Computed values

With r²SCAN, we obtain for inverse perovskite OPbYb3 an interband ε2 (3 eV) of 11 and an interband ε2 (5 eV) of 6.9.
With r²SCAN, we obtain for GaMn2Ti3 (space group P4/mmm, No. 123) an interband ε2 (3 eV) of 27 and an interband ε2 (5 eV) of 10.
With r²SCAN, we obtain for Mn2PdTi3 (space group P4/mmm, No. 123) an interband ε2 (0.5 eV) of 40, an interband ε2 (0.75 eV) of 45, an interband ε2 (1 eV) of 47, an interband ε2 (1.25 eV) of 43, an interband ε2 (1.5 eV) of 32 and an interband ε2 (2 eV) of 29.
With r²SCAN, we obtain for Mg2PdSn (space group Pmmn, No. 59) an interband ε2 (0.5 eV) of 57, an interband ε2 (0.75 eV) of 40, an interband ε2 (1 eV) of 32, an interband ε2 (1.25 eV) of 35, an interband ε2 (1.5 eV) of 43 and an interband ε2 (2 eV) of 25.
Calculations on Ga8La3Zn3 (space group C2/m, No. 12) with r²SCAN yield an interband ε2 (0.5 eV) of 74, an interband ε2 (0.75 eV) of 58, an interband ε2 (1 eV) of 45, an interband ε2 (1.25 eV) of 38, an interband ε2 (1.5 eV) of 33 and an interband ε2 (2 eV) of 30.
With r²SCAN, we obtain for Co2PdPt3 (space group P4/mmm, No. 123) an interband ε2 (3 eV) of 13 and an interband ε2 (5 eV) of 5.5.
Calculations on B2PTa3 (space group P63/mmc, No. 194) with r²SCAN yield an interband ε2 (3 eV) of 17 and an interband ε2 (5 eV) of 11.
With r²SCAN, we obtain for HfNiSi3 (space group Cmmm, No. 65) an interband ε2 (0.5 eV) of 56, an interband ε2 (0.75 eV) of 37, an interband ε2 (1 eV) of 41, an interband ε2 (1.25 eV) of 35, an interband ε2 (1.5 eV) of 26 and an interband ε2 (2 eV) of 21.